Computed values

Calculations on BaGa2Al2 (I4/mmm) with r2SCAN, from the optical spectrum yield a Drude plasma frequency of 3.80 eV.